r²SCAN+U+rVV10 run on NH4CoPO4·6H2O in #31 finished: energy by which the lowest altermagnetic ordering is favored over its best non-AM competitor = 0.0 meV per magnetic atom
r²SCAN+U run on CuCrTeO6 in P42nm finished: energy by which the lowest altermagnetic ordering is favored over its best non-AM competitor = -36.7 meV per magnetic atom
r²SCAN+U run on MnAsO4 in P21/c finished: energy by which the lowest altermagnetic ordering is favored over its best non-AM competitor = -2.5 meV per magnetic atom
r²SCAN+U run on nickel(II) metaphosphate in #15 finished: energy by which the lowest altermagnetic ordering is favored over its best non-AM competitor = -1.3 meV per magnetic atom
r²SCAN run on CaCoN in #131 finished: energy by which the lowest altermagnetic ordering is favored over its best non-AM competitor = -334.3 meV per magnetic atom
r²SCAN+U run on Ce8Gd2O19 in #115 finished: energy by which the lowest altermagnetic ordering is favored over its best non-AM competitor = -1.4 meV per magnetic atom